DFT-PBEsol predicts that ordered CuInS1.5Se0.5 (C2, no. 5) has a ΔEf of -0.49 eV atom⁻¹.
DFT-PBEsol predicts that CsLuCl4 (P42/nmc) has a ρ of 3.190 g/cm3, an average nearest-neighbor distance ⟨dNN⟩ of 2.608 Å, an a of 7.282 Å, a unit cell dimension c of 8.828 Å and an average distance from the Lu site to its 4 nearest neighbors of 2.424 Å.
DFT-r2SCAN gives ZrNiSi2 (Pmc21) (+1% biaxial strain in the (100) plane) an a of 2.921 Å, a b-axis length of 6.882 Å, a unit cell dimension c of 6.024 Å, a ρ of 5.653 g/cm3, an average nearest-neighbor distance ⟨dNN⟩ of 2.455 Å and a shortest Zr nearest-neighbour distance of 2.755 Å.
HSE06+D3(BJ)-ATM gives AlGa3N3Sb (Pmm2, no. 25) a calculated E_gap of 0.00 eV.